DFT results

formula  space group  method  result
Ti2VMoB8  R3m  r2SCAN meta-GGA  density ρ 5.29 g cm⁻³; formation energy ΔE$_{cp}$ relative to the most competing phases 27 meV/atom; cohesive energy E$_c$ 6.60 eV per atom; electronic DOS g(E$_F$) 0.22 per eV per atom
FePdSnGeS4  P21  r²SCAN+rVV10  density ρ 5.71 g cm⁻³; formation energy ΔE$_{cp}$ relative to the most competing phases 53 meV/atom; cohesive energy E$_c$ 4.13 eV per atom